Computed values

1. θ-alumina (No. 12), V_Al–V_O complex, charge +1, spin 1, on the Al site with 4 O at a mean 1.77 Å and the O site with 3 Al at a mean 1.83 Å, about C1 symmetry, nucleus: Al with 6 O at 1.85 to 1.99 Å, 1.89 Å from the atom with the most spin, mean of 2 alike: HSE06 hybrid DFT (remark: the isotropic part lacks core polarization) ²⁷Al Fermi contact coupling A_iso -12.1 MHz, ²⁷Al anisotropic hyperfine constant b (A∥ = a + 2b) 0.59 MHz
2. wurtzite aluminum nitride (No. 186), Si_Al defect, charge 0, spin 1/2, about Cs symmetry, nucleus: Al with 4 N at 1.88 to 1.95 Å, 2.85 Å from the atom with the most spin, mean of 2 alike: DD-PBE0 on HSE06 geometries (remark: this charge is never the stable one; the isotropic part lacks core polarization) ²⁷Al Fermi contact coupling A_iso 10.0 MHz, ²⁷Al anisotropic hyperfine constant b (A∥ = a + 2b) 8.15 MHz